First-principles data

Calculations on a Cu_La center in hexagonal La2O3 (P-3m1, No. 164) (charge +1, spin 1/2, about C1 symmetry, nucleus: La with 7 O at 2.34 to 2.82 Å, 2.73 Å from the atom with the most spin) with HSE (remark: a lower, rearranged state exists; the isotropic part lacks core polarization) yield a smallest-magnitude principal value of the ¹³⁹La hyperfine tensor of -10.0 MHz, a principal ¹³⁹La hyperfine coupling of second-largest magnitude of -11.1 MHz and a ¹³⁹La A-tensor principal component (largest in magnitude) of -14.2 MHz.